First-principles data

| formula | case | functional | remark | longest W-Cl bond length in the adsorbate [angstrom] |
|---|---|---|---|---|
| adsorbed WCl₆ on the Si-terminated tetragonal-phase WSi₂(112) slab with a preadsorbed CH₃ coverage of 4.8 nm⁻² | slab cell with a surface area of 1.24 nm² | rev-vdW-DF2 | includes a transfer of charge that depends on the cell, and is probably overstated | 2.38 |